DFT results

According to HSE06 (partly with r2SCAN force constants) + T-matrix and Boltzmann transport, a scandium substitutional on indium in rhombohedral GaInO4Zn in R3m, rhombohedral (1 × 10²⁰ neutral defects per cm³, ordered configuration, averaged over crystal directions) (remark: the same calculation in r2SCAN missed its lab check; the real, disordered material conducts heat much less well) has a lattice thermal conductivity at 300 K (with only the defect's mass change) of 24.1 W/(m K) and a lattice thermal conductivity at 300 K (with only the defect's force-constant change) of 25.1 W/(m K).
According to r2SCAN-D4//PBE0-D3(BJ), the gas-phase reaction Ir(C5Me5)(cod) → Ir(cod) + C5Me5 (cod: 1,5-cyclooctadiene) (remark: not checked against measurements) has a bond dissociation enthalpy at 298 K of 444.6 kJ/mol.
At the HSE06 on r2SCAN+rVV10 geometries level, Hf0.25Zr0.75O2, tetragonal, S.G. P42/nmc, 6.25% of cation sites occupied by Ge (σ = 0, single SQS configuration, Zr23Hf7Ge2O64) (remark: the same calculation in r2SCAN+rVV10 missed its lab check) shows an energy relative to the polar Pca21 phase of -5.7 meV per formula unit.
At the RPBE//r2SCAN+rVV10 level, the reaction HfCl3* + F* + HCl(g) → HfCl4* + HF(g) at a top Hf atom (originally bonded to 6 F) on amorphous HfOF2 (1.39 nm² cell) (remark: not checked against measurements; a state may be metastable; one site of one small amorphous model) shows a reaction energy of the ligand's uptake of 0.64 eV.
At the r²SCAN level, InP in F-43m (under a constant hydrostatic pressure of 8 GPa, in shear on (111) along [11-2], other stresses relaxed, stress and strain counted from the hydrostatic state) shows a true shear stress (at 21% shear strain) of 2.92 GPa, a true shear stress (at 24.5% shear strain) of 3.07 GPa, a true shear stress (at 28% shear strain) of 3.14 GPa, a true shear stress (at 31.5% shear strain) of 3.14 GPa and a true shear stress (at 35% shear strain) of 3.01 GPa.
At the B3LYP-D4/C-PCM level, the intermediate in the aqueous cleavage of the Si-N bond of Si(OH)2-NH in the ring Si(OH)2NH(SiH2NH)2 (a cluster model of silicon nitride) by HF (3 further explicit waters, etchant at 1 mol/L, associative path; at this point: adduct) shows a Si-N distance (bond to the leaving group) of 1.992 Å, a Si-F distance (new bond) of 1.713 Å and an angle between the new bond and the bond to the leaving group of 175 degrees.
At the r2SCAN ΔSCF on r2SCAN+rVV10 geometries level, a surface Y atom (bonded to 5 O, and to O of the adsorbate; 1.3 Å below the adsorbate-free surface's top heavy atom; one of 2 alike) beside the adsorbed product of the step O-H* + MoO2Cl2 → O-MoO2Cl* + HCl on hydroxylated cubic bixbyite Y2O3(111) (3.1 bridging OH/nm²) (adsorption density 0.52 nm⁻²) (remark: its lab check passed, but had no case like this; its calibration, in a metal, may not carry over; the product may have lower forms; less sure for a transition metal in a compound) shows a core-level Y 3d5/2 binding energy (from the vacuum level of the adsorbate-free surface, calibrated to one measured line) of 160.11 eV.
At the RPBE//r2SCAN+rVV10 level, the etch step *Cu + *I → CuI(g) (the Cu is an adatom, and takes I from the terrace) on Cu(111) with 1.1×10¹⁴ I/cm² on its terrace (surface area of 0.88 nm² per cell) (remark: not checked against measurements) shows a reaction energy (to the separated products) of 1.55 eV, a reaction energy (to the adsorbed products, before desorption) of -0.11 eV and a desorption energy of the gaseous product of 1.66 eV.